Simulation summary

With DFT (r2SCAN), we obtain for LaPtCuIn2 (P4/nmm) a number of 3d electrons per copper atom in filled states of 9.7, a Cu 3d-band center vs. E<sub>F</sub> (occupied states) of -3.01 eV, a number of 5s electrons per indium atom in filled states of 1.2, an In 5s-band center vs. E<sub>F</sub> (occupied states) of -5.80 eV, a number of 5p electrons per indium atom in filled states of 2.2 and an In 5p-band center vs. E<sub>F</sub> (occupied states) of -2.63 eV.

With DFT (r2SCAN), we obtain for HfZrAuZn (Amm2, #38) a number of 5d electrons per hafnium atom in filled states of 3.1, a Hf 5d-band center vs. E<sub>F</sub> (occupied states) of -2.03 eV, a number of 4d electrons per zirconium atom in filled states of 3.3, a Zr 4d-band center vs. E<sub>F</sub> (occupied states) of -1.66 eV, a number of 5d electrons per gold atom in filled states of 9.5 and an Au 5d-band center vs. E<sub>F</sub> (occupied states) of -5.50 eV.

Calculations on Tl<sub>3</sub>LaSm<sub>2</sub>S<sub>6</sub> (C2/m, #12) with r2SCAN+rVV10 yield a number of 5d electrons per samarium atom in filled states of 1.8, a number of 3p electrons per sulfur atom in filled states of 4.7 and a barycentre of the filled part of the S 3p band referenced to the valence band edge E<sub>v</sub> of -2.34 eV.

With DFT (r2SCAN), we obtain for ZrTiAg<sub>4</sub> (P4/mmm, #123) a number of 4d electrons per zirconium atom in filled states of 3.2, a Zr 4d-band center vs. E<sub>F</sub> (occupied states) of -2.18 eV, a number of 3d electrons per titanium atom in filled states of 2.9, a Ti 3d-band center vs. E<sub>F</sub> (occupied states) of -1.61 eV, a number of 4d electrons per silver atom in filled states of 9.7 and an Ag 4d-band center vs. E<sub>F</sub> (occupied states) of -5.49 eV.